Simulation summary

r²SCAN+rVV10 predicts that MoO2Cl2 adsorbed on a full inhibitor layer of benzotriazole (bound by benzotriazole + OH* → C6H4N3* + H2O; 2.1 per nm²) on amorphous SiO2 with 4.1 OH per nm² (1.45 nm² cell) (remark: one patch of a glass that a learned potential made; the slab has a lower form) has a shortest Mo–N distance between the molecule and an inhibitor (Mo in the molecule, N in the inhibitor) of 2.18 Å, a closest O···Si contact, O of the molecule to Si of the surface of 1.85 Å, a z(Mo, precursor) − z(top heavy atom, undisturbed layer) of -1.9 Å and a net Bader charge of the adsorbed molecule of -0.22 e.